We ran HSE12s on Zr₂Se (#194) and found that its density of states within about 0.4 eV of the Fermi level is 0.468 states/eV per atom. When a sheet of CdAt2 (R-3m) (2 layers) is calculated with DFT (LDA), the ionization potential is 5.87 eV. When a Pb dopant on a Sr site in distrontium cerate (Sr₂CeO₄) (#55) (1 out of 8) is calculated with DFT-PBEsol, the lattice constant a is 6.076 Å, the lattice constant b is 10.29 Å, the lattice constant c is 3.595 Å, the mean distance from the doped site to its 6 nearest neighbours is 2.583 Å and the change in volume per atom is 0.482 %. When scandium(III) telluride (Sc₂Te₃) (#167) is calculated with DFT (r2SCAN), the formation energy is -1.42 eV per atom. When a Pb dopant on a Sn site in SnGaIr₂Sr (#67) (1 out of 6) is calculated with N12, the density of states within about 0.4 eV of the Fermi level is 0.449 states/eV per atom. When CrMo₂WN₄ (#187) is calculated with PET-OMat-S (machine-learned potential) (remark: without LO-TO splitting), the highest zone-center phonon frequency is 618 cm⁻¹. When the (100) surface of ordered Rb₀.₅Li₀.₅Cl (#63) (4.1-Å-thick slab) is calculated with hybrid DFT (HSE06), the mean distance to the nearest neighbour is 2.470 Å, the distance between the film's outermost nuclei is 5.235 Å and the shortest distance between two atoms is 2.230 Å. When the (110) surface of In3Se4 (C2/m) (3.8 Å film) is calculated with PET-OMat-S (machine-learned potential), the surface energy is 0.13 J/m². When Ga₂Au₂YBa₇ (#74) (far configuration) is calculated with DFT (r2SCAN), the density of states within about 0.4 eV of the Fermi level is 0.902 states/eV per atom. When an As dopant on a S site (next to 2 Sn and 1 Zr) in ordered Zr₀.₅Ti₀.₅SnS₄ (#10) (1 out of 16) is calculated with DFT (LDA) (remark: doubtful: it relaxed to a cell whose proportions differ from the given one's by over 8%), the density of states within about 0.4 eV of the Fermi level is 0.294 states/eV per atom. When the (001) surface of silver antimony sulfide (AgSbS₂) (#13) (5.4-Å-thick slab) is calculated with SCAN, the ionization potential is 5.41 eV. We ran DFT-PBEsol on the (11-20) surface of ZnCuAs (#186) (4.1-Å-thick slab) and found that its electron affinity is 5.62 eV. When the (110) surface of YbBr2 (Pbcn) (10.1 Å film) is calculated with TM (remark: 4f levels left out), the ionization potential is 7.13 eV. When a (010) surface slab of Sc₃Sb₂Te (t_film ≈ 12 Å, surface ∥ parent {110}_cubic, outermost Sb → As) is calculated with SOGGA, the work function is 3.76 eV. We ran hybrid DFT (HSE06) on the (001) surface of pyrite-type lead(IV) oxide (8.1-Å-thick slab) and found that its computed smallest direct gap is 1.402 eV. When the (100) surface of PdRb₂H₄ (#139) (15.0-Å-thick slab) is calculated with hybrid DFT (HSE06), the surface energy is 0.22 J/m². When the (110) surface of aluminium niobate (AlNbO₄) (#109) (9.1-Å-thick slab) is calculated with r²SCAN+D3(BJ), the ionization potential is 8.07 eV. We ran HISS on a sheet of VSn3SSe7 (Pm) (1 layer) (remark: doubtful: this k-mesh is coarse for a metal) and found that its electron affinity is 6.05 eV. When Sn₂CuSb₃ (#9) is calculated with DFT-PBEsol, the density of states within about 0.4 eV of the Fermi level is 0.177 states/eV per atom. When a (010) surface slab of SnPbCa₂O₆ (thickness ≈ 12 Å, indices referred to the ordered cell) is calculated with hybrid DFT (HSE06), the ionization potential is 7.20 eV. In experiments on Mn2GdSi2 (I4/mmm), the saturation moment per atom is 0.874 μB (ThCr2Si2 type, powder, 4.2 K, at 20 kOe, Faraday method). When Mn₂GdSi₂ (#139) is calculated with HSE03, the net magnetic moment is 2.79 μB per atom. We ran DFT (r2SCAN) on GdCuO3 (Pnma) (remark: without LO-TO splitting) and found that its highest zone-center phonon frequency is 625 cm⁻¹. We ran r²SCAN+D3(BJ) on the (110) surface of ZrRhCuIn (F-43m) (4.5 Å film) and found that its surface energy is 1.86 J/m². We ran GAM on ordered PbS₀.₄Se₀.₂Te₀.₄ (#12) and found that its computed band gap is 0.69 eV. When the (101) surface of Zn₂GeTe₄ (#121) (5.3-Å-thick slab) is calculated with DFT (r2SCAN), the surface energy is 0.24 J/m². When the (100) surface of Al₂Ni (#71) (6.2-Å-thick slab) is calculated with DFT (r2SCAN), the density of states within about 0.2 eV of the Fermi level is 0.361 states/eV per atom. We ran PBEsol+D3(BJ) on ordered Bi₂S₀.₅Te₂Se₀.₅ (#8) and found that its computed band gap is 0.43 eV. When TiNi2 (Fmmm) is calculated with DFT-PBEsol, the density of states within about 0.4 eV of the Fermi level is 0.922 states/eV per atom. When Ni₄Pd₃Pt (#139) is calculated with DFT-PBEsol, the volume is 12.7 Å³ per atom. We ran DFT (r2SCAN) on In6Al5GeP10Sb2 (Cm) (close pair) and found that its density of states within about 0.4 eV of the Fermi level is 0.111 states/eV per atom. We ran DFT-PBEsol on Al₅Ru₆Mo (#71) and found that its lowest optical phonon at the zone centre (negative if imaginary) is 121.7 cm⁻¹. When a Te dopant on a S site (site 2 of 2) in tantalum(IV) sulfide (TaS₂) (#166) (1 out of 16) is calculated with SevenNet-l3i5 (machine-learned potential) (remark: doubtful: it includes the strain energy of another functional's geometry), the substitution energy is 0.97 eV.